Computed values

- W (tungsten) [Im-3m, cubic], H atoms dispersed at random in the lattice interstices, N_defects/N_sites = 6.0/100: GGA-PBEsol density 19.4 g/cm³, volume change from the perfect crystal with as many sites (uncertain by 0.5 points or more) 1.1 %
- polar o-HfO2 with 3.12% of the cations replaced by Ca and 1.56% of the O sites left vacant as compensation, in-plane lattice fixed to the polar phase's (111) plane at -2% biaxial strain, most stable orientation of this phase, one Hf31CaO63 special quasirandom structure: r²SCAN (remark: not checked against measurements) shortest edge of the pseudocubic cell 5.001 Å, middle edge of the pseudocubic cell 5.048 Å, longest edge of the pseudocubic cell 5.204 Å
- isolated neutral Te–Hf diatomic system, zero of energy at infinitely separated atoms, lowest electronic state obtained: scalar-relativistic ωB97M-V (remark: not checked against measurements; lacks spin-orbit coupling, which matters here) interaction energy (1.8 Å apart) 8.623 eV, interaction energy (2 Å apart) 0.697 eV, interaction energy (2.2 Å apart) -2.776 eV, interaction energy (2.4 Å apart) -3.936 eV
- an isolated pair of neutral Sc and W atoms, lowest electronic state found, positive if the W end is positive: scalar-relativistic r2SCAN dipole moment (1.3 Å apart) -0.53 D, dipole moment (1.4 Å apart) -1.05 D, dipole moment (1.5 Å apart) -1.55 D, dipole moment (1.6 Å apart) -4.53 D, dipole moment (1.8 Å apart) -4.14 D, dipole moment (2 Å apart) -3.51 D
- HfCl4 on hydroxylated α-Al2O3(0001) (5.1 terminal OH, 5.1 bridging OH per nm²), molecularly adsorbed at 0.73 per nm²: r2SCAN+rVV10 (remark: a bond of the surface opens) deformation energy of the surface 0.84 eV, deformation energy of the adsorbate 1.23 eV, interaction energy of the deformed adsorbate and surface -4.14 eV, nonlocal dispersion term of the adsorption energy -0.51 eV, zero-point energy change on adsorption 0.02 eV, highest harmonic wavenumber of the adsorbate 351 cm-1
- CH2CH2OH adsorbed on Br-precovered Mo(110) with 5.3 Br atoms per nm², in-plane cell area 1.12 nm²: rev-vdW-DF2 (remark: the layer rearranges into a higher form than its reference, and a lower one may exist) net Bader charge on the adsorbate -0.45 e, work function change on adsorption -0.47 eV, highest harmonic wavenumber of the adsorbate 3595 cm-1
- cleavage of the Si–O bond by aqueous HF2⁻ in the Si(OH)F2-OSiH3 cluster model of SiO2, no further explicit waters, etchant at 1 mol/L, associative path: DLPNO-CCSD(T)/CBS//B3LYP-D4 plus ωB97M-V/SMD solvation (remark: this method missed its lab check; with so few waters the separated reactants lie too high, so the etchant seems too reactive) Gibbs energy of the reactant complex relative to the separated reactants (25 °C) -4.8 kJ/mol, Gibbs energy of the first transition state relative to the separated reactants (Si-F forms, 25 °C) 6.7 kJ/mol, Gibbs energy of the intermediate relative to the separated reactants (adduct, 25 °C) -24.8 kJ/mol, Gibbs energy of the second transition state relative to the separated reactants (Si-O breaks and H transfer, 25 °C) 25.0 kJ/mol, Gibbs energy of the product complex relative to the separated reactants (25 °C) -41.5 kJ/mol
- first transition state in the aqueous cleavage of the Si-O bond of Si(OSiH3)(OH)2-OSiH3 (a cluster model of SiO2) by H2O2 (keeping its O-O bond), 3 further explicit waters, etchant at 1 mol/L, associative path; at this point: Si-O forms and H transfer: ωB97M-V/SMD//B3LYP-D4 Si-O Wiberg bond order (bond to the leaving group) 0.64, intrinsic atomic orbital charge on the central Si 1.86 e, intrinsic atomic orbital charge on the leaving O -1.00 e, Si-O Wiberg bond order (forming bond) 0.38
- CH3CH2CH2CH3 adsorbate on (021)-oriented C49 TiSi2 terminated by its Si plane (lattice constants a < c < b): rev-vdW-DF2 (remark: this method missed its lab check on binding energies) harmonic free energy of adsorption at 10 Pa (200 °C) 0.76 eV, harmonic free energy of adsorption at 10 Pa (300 °C) 0.98 eV, harmonic free energy of adsorption at 10 Pa (400 °C) 1.20 eV
- hydroxylated monoclinic HfO2(-111) with 2.3×10¹⁴ cm⁻² terminal and 2.3×10¹⁴ cm⁻² bridging OH groups, reaction (O)2Hf(NEtMe)2* + H2O → (O)2Hf(NEtMe)(OH)* + HNEtMe (co-reactant's ligand exchange; following O-H* + Hf(NEtMe)4 → O-Hf(NEtMe)3* + HNEtMe and then O-H* + O-Hf(NEtMe)3* → (O)2Hf(NEtMe)2* + HNEtMe; the grafted Hf is bonded to three O of the surface), A = 1.31 nm² per surface cell: transition-state theory on RPBE//r2SCAN+rVV10 (remark: r2SCAN+rVV10 missed its lab check on barriers; the products lie above the transition state) log10 of the rate constant of crossing the barrier in s⁻¹ (from the adsorbed state, 100 °C) 5.7, log10 of the rate constant of crossing the barrier in s⁻¹ (from the adsorbed state, 200 °C) 7.2, log10 of the rate constant of crossing the barrier in s⁻¹ (from the adsorbed state, 300 °C) 8.2, log10 of the rate constant of crossing the barrier in s⁻¹ (from the adsorbed state, 400 °C) 8.9
- hydroxylated wurtzite ZnO(0001), with 5.6 bridging OH per nm², surface O atom (bonded to 3 Zn, and to Zn of the adsorbate; level with the adsorbate-free surface's top heavy atom) beside the adsorbed product of the step O-ZnEt* + O3 → O-Zn(CH2CH2-OOOH)* (earlier: ZnEt2 binds at O-H and loses Et as C2H6), coverage 0.92 per nm²: r2SCAN ΔSCF on r2SCAN+rVV10 geometries (remark: its lab check passed, but had no case like this; the slab has an unscreened polarization field; the slab's own field lowers the top's lines by roughly 0.2 eV against the substrate's; the product may have lower forms) core-level O 1s binding energy (from the vacuum level of the adsorbate-free surface, calibrated to one measured line) 532.63 eV, core-level O 1s binding-energy shift (relative to the substrate's own line) -0.64 eV, initial-state part of the O 1s shift (relative to the substrate's own line) -0.56 eV
- amorphous SiO2 with 4.1 OH per nm², reaction O-H* + HfCp2Me2 → O-Hf(C5H5)2Me* + CH4 (HfCp2Me2 = bis(cyclopentadienyl)dimethylhafnium) at a full inhibitor layer of butylphosphonic acid (bound by BuPO3H2 + OH* → PC4H10O3* + H2O; 3.4 per nm²), less one molecule per cell,, 1.45 nm² cell: r2SCAN+rVV10 (remark: not checked against measurements; a spectator ligand has slipped on or left its metal; one patch of a glass that a learned potential made; the slab has a lower form) reaction energy (from the separated reactants to the adsorbed products) -0.86 eV, reaction energy (from the separated reactants to the separated products) -1.14 eV
- the gas-phase dissociation SOF2 → SF2 + O: CCSD(T)//ωB97X-D3(BJ) (remark: not checked against measurements) bond dissociation energy at 0 K 5.49 eV
- HfZrO4 (HZO) [Pc, monoclinic], Ga_Hf–H_i center, polar o-phase, (001) planes stacked Hf/Zr/Hf/Zr, q = -2: r²SCAN Bader charge of O (one atom 1.6 Å from the defect's centre) -1.32 e, Bader charge of O (one atom 1.7 Å from the defect's centre) -1.32 e, Bader charge of O (one atom 2.2 Å from the defect's centre) -1.32 e, Bader charge of O (one atom 2.6 Å from the defect's centre) -1.30 e, Bader charge of Zr (one atom 2.6 Å from the defect's centre) 2.59 e, Bader charge of Hf (one atom 2.6 Å from the defect's centre) 2.59 e
- dissociation of adsorbed CHC into adsorbed C2 and H on Ir(111): harmonic transition-state theory on rev-vdW-DF2 (remark: this method missed its lab check on barriers) log10 of the forward rate constant in s⁻¹ (200 °C) -0.7, log10 of the forward rate constant in s⁻¹ (300 °C) 1.7, log10 of the forward rate constant in s⁻¹ (400 °C) 3.5, log10 of the backward rate constant in s⁻¹ (300 °C, per site at unit coverages) 6.8
- antipolar HfO2 (orthorhombic, Pbca, No. 61) with site occupancies of 12.5% Y (cation) and 6.25% F (anion), fully relaxed Hf28Y4O60F4 supercell, one special quasi-random structure: r²SCAN (remark: not checked against measurements) energy relative to the polar Pca21 phase -13.0 meV per formula unit